Calculated properties

1. O at the Σ17 (410)[001] symmetric tilt grain boundary in fcc Cu, interstitial, 1.26 solute atoms per nm²: PBEsol + Landauer transport (remark: the same calculation in r2SCAN missed its lab check on pure metals' clean boundaries; may not be converged) ΔRA relative to the clean boundary 0.136 fΩ m², specific resistance 0.264 fΩ m², mean electron reflection probability 23.1 %, ballistic Landauer conductance per unit area 0.8751 ×10¹⁵ S/m²
2. bcc Mo Σ17(530)/[001] symmetric tilt GB with Zn solute atoms, substituting for Mo, 3.46 solute atoms per nm²: r2SCAN + Landauer transport (remark: this method missed its lab check on pure metals' clean boundaries; may not be converged) ΔRA relative to the clean boundary 0.009 fΩ m², specific resistance 0.870 fΩ m², mean electron reflection probability 51.0 %, ballistic Landauer conductance per unit area 0.5868 ×10¹⁵ S/m²
3. S-for-Al substitution at the Σ7 [-111] (321) symmetrical tilt GB of NiAl (CsCl prototype), 1.09 solute atoms per nm²: PBEsol + Landauer transport (remark: the same calculation in r2SCAN missed its lab check on pure metals' clean boundaries; may not be converged) ΔRA relative to the clean boundary -0.020 fΩ m², specific resistance 0.690 fΩ m², mean electron reflection probability 42.0 %, ballistic Landauer conductance per unit area 0.6081 ×10¹⁵ S/m²
4. Cu-doped (11-22)[1-100] symmetric tilt grain boundary in hcp Ru, substituting for Ru, 1.06 solute atoms per nm²: LAK + Landauer transport (remark: the same calculation in r2SCAN missed its lab check on pure metals' clean boundaries; may not be converged) ΔRA relative to the clean boundary 0.060 fΩ m², specific resistance 0.454 fΩ m², mean electron reflection probability 43.3 %, ballistic Landauer conductance per unit area 0.9552 ×10¹⁵ S/m²